DFT results

1. Ta5Mo4Pt [P4/mmm], (101) surface, 6.3 Å film: r2SCAN meta-GGA specific surface energy 3.23 J/m²
2. hexagonal C40 titanium disilicide(0001) surface, 8.7 Å film: PET-OMAD-S (machine-learned potential) specific surface energy 2.01 J/m²
3. monoclinic hafnium dioxide [P2<sub>1</sub>/c], Hf-site Cd, 25% Cd: DFT-LDA net spin magnetization integrated over the cell 2 μB, largest atomic spin magnetic moment 0.405 μB
4. WIrCo<sub>2</sub>(110) surface [Cmcm], 9.1 Å film: r2SCAN meta-GGA electronic density of states near the Fermi level (within about 0.2 eV) 0.660 states/eV per atom, spin polarisation near the Fermi level -9.95 %, largest atomic spin magnetic moment 1.527 μB
5. Y<sub>2</sub>InAlN<sub>4</sub> [Pm], neutral Al-site vacancy, 32-atom cell: r2SCAN+D3(BJ)-ATM net spin magnetization integrated over the cell 3 μB, largest atomic spin magnetic moment 0.618 μB
6. Hf<sub>3</sub>Si<sub>2</sub>(100) surface [P4/mbm], 14.0 Å film: HSE06 hybrid DFT work function 3.86 eV
7. TaNb<sub>6</sub>In [Pm-3]: DFT (PBEsol) electronic density of states near the Fermi level (within about 0.4 eV) 0.953 states/eV per atom
8. ordered In<sub>0.25</sub>Al<sub>0.75</sub>Sb(11-20) surface [R3m], 11.1 Å film: HSE06 hybrid DFT ionisation energy 5.15 eV
9. Li<sub>6</sub>Ba<sub>4</sub>TaNbN<sub>8</sub> [C2]: PET-OMAD-S (machine-learned potential) heat of formation -0.92 eV per atom
10. Co<sub>4</sub>Al<sub>3</sub>Ge [Pmmm]: DFT (PBEsol) electronic density of states near the Fermi level (within about 0.4 eV) 0.531 states/eV per atom, spin polarisation near the Fermi level 24.75 %, largest atomic spin magnetic moment 0.445 μB
11. LaZn<sub>4</sub> [Cmcm]: HISS electronic density of states near the Fermi level (within about 0.2 eV) 0.416 states/eV per atom
12. Sr<sub>6</sub>AgCu [P-31c], Ag-site Pd, 1 in 4: HSE06 hybrid DFT ΔE<sub>sub</sub> -1.22 eV
13. CuO (copper(II) oxide) [P4<sub>2</sub>/mmc]: r2SCAN+D3(BJ) (remark: doubtful: a missing or small moment may come from starting with too little spin, or none) electronic density of states near the Fermi level (within about 0.4 eV) 0.569 states/eV per atom
14. LaNbO4 [I41/a], Ge substituting for Nb, 1 in 8: r2SCAN+rVV10 net spin magnetization integrated over the cell 1 μB, largest atomic spin magnetic moment 0.138 μB
15. Sn<sub>3</sub>Ge<sub>2</sub>S<sub>5</sub>Se<sub>5</sub> [Cm], 2D slab, 1 layer: r2SCAN+D3(BJ) (remark: doubtful) ionisation energy 6.15 eV
16. CaPtAl(100) surface [P4/nmm], 4.2 Å film: HSE06 hybrid DFT (remark: doubtful) electronic density of states near the Fermi level (within about 0.2 eV) 0.432 states/eV per atom